Simulation summary

ordered Cd0.4Zn0.6S(010) surface (space group No. 8), 3.9 Å thick / HSE06 / calculated electronic band gap: 3.52 eV
MgZn2SeTe2 (space group No. 156), neutral H in an interstitial position (H_i), supercell size: 24 atoms / r2SCAN (remark: doubtful: the moment doesn't fit the electron count, so bands are partly filled on this k-mesh) / net spin magnetization integrated over the cell: 0.525 Bohr magnetons / largest local spin magnetic moment μ_spin: 0.086 Bohr magnetons
Nb4AuSiC2 (space group P-6m2), N substituting for C, 1 in 8 / PET-OMAD-S (machine-learned potential) / ΔE_sub: -1.01 eV
Ba2GeO2S2 (space group P21/m) / MACE-MPA-0+D3(BJ) (machine-learned potential) / cell volume per atom: 22.5 A^3/atom